Calculated properties

Crystal & Symmetry & Case & Functional & Remark & Total net spin on lanthanum atoms [electrons] & Total net spin on oxygen atoms [electrons] \\
\hline
hexagonal La2O3 & P-3m1 & interstitial O next to interstitial O, charge -1, spin 1/2, about C1 symmetry & r²SCAN on HSE06 geometries & this charge is never the stable one & -0.01 & 1.01 \\